Calculated properties

(110) In₆P₂As₃Sb surface (P2/m, no. 10), 3.4 Å film by r2SCAN meta-GGA => γ_surf 0.7 J m⁻²
(110) Al₄Ir₅Hf surface (P4/mmm, no. 123), 6.3 Å film by r2SCAN meta-GGA => γ_surf 2.4 J m⁻²
(112̄0) NiSr₈Ba₆ surface (R3̄, no. 148), 11.3 Å film by HSE06 hybrid DFT (remark: doubtful: it includes the strain energy of another functional's geometry) => γ_surf 0.4 J m⁻²
(101̄0) AlTa₂C MAX phase surface (P6₃/mmc, no. 194), 10.6 Å film by r2SCAN+SOC (remark: doubtful: it includes the strain energy of another functional's geometry) => γ_surf 3.2 J m⁻²
BZrN2Cl (I-4m2), (100) surface, 3.9 Å film by r2SCAN meta-GGA => γ_surf 0.4 J m⁻²
(110) AlNi₂V surface (P4/mmm, no. 123), 5.6 Å film by DFT (PBEsol) => γ_surf 2.2 J m⁻²
(110) Ni₃Pt₄Fe₂ surface (C2/m, no. 12), 10.2 Å film by r2SCAN meta-GGA => γ_surf 2.2 J m⁻²
(101) Pd₄RhTi₅ surface (P4/mmm, no. 123), 8.4 Å film by rVV10 (remark: doubtful: it includes the strain energy of another functional's geometry) => γ_surf 2.2 J m⁻²
Ba3Sr2Ca (Cmmm), (100) surface, 9.9 Å film by PET-OMAD-S (machine-learned potential) => γ_surf 0.3 J m⁻²
(001) ZnMgSi₂O₆ surface (C2/c, no. 15), 9.9 Å film by r2SCAN+rVV10 => γ_surf 1.5 J m⁻²
(110) TlSr surface (Pm3̄m, no. 221), 8.5 Å film by r2SCAN meta-GGA => γ_surf 0.6 J m⁻²
(001) Ag₂BaGeS₄ surface (I222, no. 23), 11.9 Å film by DFT-LDA (remark: doubtful: it includes the strain energy of another functional's geometry) => γ_surf 0.4 J m⁻²
(100) InPd₂Sb surface (P2₁/c, no. 14), 7.9 Å film by SevenNet-l3i5 (machine-learned potential) => γ_surf 0.9 J m⁻²
TiWNi2Si2 (P21/m), (010) surface, 9.0 Å film by OFR2 (remark: doubtful: it includes the strain energy of another functional's geometry) => γ_surf 2.7 J m⁻²
Cu3Si2 (R-3m), (10-11) surface, 6.9 Å film by r2SCAN meta-GGA => γ_surf 1.2 J m⁻²
RuIr4 (I4/m), (100) surface, 12.1 Å film by DFT-LDA (remark: doubtful: it includes the strain energy of another functional's geometry) => γ_surf 3.9 J m⁻²